Computed values

hafnium-doped GeO₂ in the rutile (P42/mnm) structure (Hf on 4.17% of Ge sites, 1.5×10²¹ Hf atoms per cm³), neutral dopants in a periodic supercell, undoped r2SCAN lattice parameters, without SOC by LAK on r2SCAN geometries (remark: not checked against measurements) -> average energy of the second-lowest Hf d state in the conduction band above the valence-band edge 6.33 eV, bottom of the second-lowest hafnium d level in the conduction band above the valence band edge 5.59 eV, top of the second-lowest Hf d-derived conduction-band level, measured from the valence band maximum 6.68 eV, occupancy of the next-lowest Hf d level in the conduction band 0.0 %, on-site Hf contribution to the second-lowest Hf d state in the conduction band 50 %